First-principles data

Task: estimate the LDA result for a neutral Al vacancy (next to 3 As and 1 P) in Ga2Al2P3As (R3m) (32-atom cell) (remark: doubtful).
Answer: net spin moment of the cell 0.170 μB and largest spin moment on one atom 0.033 μB

Task: estimate the GGA-PBE result for the (110) facet of gamma-copper monoiodide (F$\bar{4}$3m) (19.0 Å film).
Answer: theoretical band gap 1.17 eV
In experiments on bulk CuI (F-43m), the band gap is 3.0 eV (approximate).